Computed values

Within derived from r2SCAN and from AFQMC on cohesion (with the RPA's size correction), BeCN2 in I-4m2 is found to have a volumetric cohesive energy E_coh/V from auxiliary-field QMC of 0.601 eV/Å³.